rev-vdW-DF2 gives S_i in the subsurface of the TiN(100) face (areal sulfur concentration 1.4 nm⁻², lowest-energy configuration with the atom 2.15–4.3 Å below the surface) (remark: a host atom moved far off its site; metastable, as a structure with a displaced host atom lies over 1 eV lower) a lowest of the three S normal-mode frequencies in a rigid host of 382 1/cm, a S vibrational frequency (second highest of three modes, frozen lattice) of 420 1/cm and a S vib. freq. (fixed host, max. of 3 modes) of 494 1/cm.
rev-vdW-DF2 gives the transition state for diffusion of S into the W(100) surface (1.2 S atoms/nm², between its most stable site on the surface and that 2.15 to 4.3 Å deep) (remark: the saddle leads to a state with a displaced host atom) a vibrational wavenumber of S in the frozen host (lower of two modes normal to the path) of 291 1/cm and a higher of the two S vibrational frequencies perpendicular to the path (host atoms fixed) of 465 1/cm.